Simulation summary

When the complex formed by a substitutional iron impurity at the gallium site and a substitutional arsenic impurity at the nitrogen site in wurtzite gallium mononitride (charge 0, spin 5/2, about C3v symmetry, nucleus: Ga with 4 N at 1.96 to 1.97 Å, 5.62 Å from the atom with the most spin) is calculated with HSE06 hybrid DFT (remark: the isotropic part lacks core polarization), the Fermi contact term for ⁶⁹Ga is -2.93 MHz and the anisotropic part (A∥ − a_iso)/2 of the ⁶⁹Ga hyperfine interaction is 0.15 MHz.
We ran DD-PBE0 on HSE06 geometries on the complex formed by a lithium interstitial defect and a substitutional calcium impurity at the gallium site in beta-gallium sesquioxide (C2/m) (charge +1, spin 1/2, on the Ga site with 6 O at a mean 2.00 Å, about C1 symmetry, nucleus: Ga with 6 O at 1.94 to 2.07 Å, 2.07 Å from the atom with the most spin) (remark: the isotropic part lacks core polarization) and found that its Fermi contact term for ⁶⁹Ga is -43.1 MHz and its anisotropic part (A∥ − a_iso)/2 of the ⁶⁹Ga hyperfine interaction is -0.49 MHz.